Calculated properties

* AlPO4 (Imma): DD-RSH-CAM theoretical E$_g$^dir − E$_g$ (DD-RSH-CAM) 0.00 eV